Formula & Case & Functional & Remark & Result \\
\hline
bromine-terminated silicon (100) in the 2×1 reconstruction (one Br at each end of every dimer) & one impact of a neutral 25 eV Kr atom, incident along the surface normal, on a trajectory passing 0.93 Å from the Br atom 2.1 Å above the top and 0.70 Å from the Si atom at the top, substrate at 0 K, depth measured down from the topmost host atom, negative above it & r2SCAN molecular dynamics & one trajectory, not a mean & projectile kinetic energy Ek at time 1.3 fs 25.02 eV; projectile kinetic energy Ek at time 9.8 fs 24.98 eV; projectile kinetic energy Ek at time 18.4 fs 24.42 eV; projectile kinetic energy Ek at time 27.3 fs 20.92 eV; projectile kinetic energy Ek at time 37.7 fs 10.42 eV; projectile kinetic energy Ek at time 53.6 fs 7.13 eV \\
clean monoclinic HfO2(-111) surface & one impact of a neutral 25 eV F atom, normal incidence, aimed 0.1 Å from the highest Hf atom, on a line passing 1.69 Å from O at the top and 0.10 Å from Hf 0.9 Å below the top, slab at 0 K, depth measured below the host's highest atom, negative above it & r2SCAN molecular dynamics & the pseudopotentials make the closest collision's repulsion too high; the total energy wasn't well conserved; one trajectory, not a mean & projectile kinetic energy Ek at time 0.6 fs 25.18 eV; projectile kinetic energy Ek at time 4.5 fs 25.36 eV; projectile kinetic energy Ek at time 8.4 fs 25.87 eV; projectile kinetic energy Ek at time 12.3 fs 26.61 eV; projectile kinetic energy Ek at time 16.2 fs 18.19 eV; projectile kinetic energy Ek at time 19.2 fs 0.09 eV \\